{"formula": "α-quartz SiO2(0001) with 9.7 geminal silanols per nm² after 6.3 OH per nm² were exchanged for Cl", "case": "one impact of a neutral 50 eV Ar atom, incident along the normal, on a line that passes 1.52 Å from Cl 0.7 Å above the top and 1.33 Å from O 2.2 Å below the top, slab at 0 K", "xc": "r²SCAN molecular dynamics", "remark": "the total energy wasn't well conserved; one trajectory, not a mean", "maximum E_recoil over all Si atoms of the slab [eV]": 3.96, "maximum E_recoil over all O atoms of the slab [eV]": 10.15, "maximum E_recoil over all Cl atoms of the slab [eV]": 5.16, "maximum E_recoil over all H atoms of the slab [eV]": 0.29}
{"formula": "Si(100)-(2×1), with one H on each dimer atom", "case": "one impact of a neutral 5 eV H atom, incident along the normal, aimed at a point 0.1 Å from the highest Si atom, on a line that passes 0.58 Å from H 1.4 Å above the top and 0.10 Å from Si at the top, slab at 0 K", "xc": "r²SCAN molecular dynamics", "remark": "the total energy wasn't well conserved; one trajectory, not a mean", "maximum E_recoil over all Si atoms of the slab [eV]": 0.40, "maximum E_recoil over all H atoms of the slab [eV]": 2.67}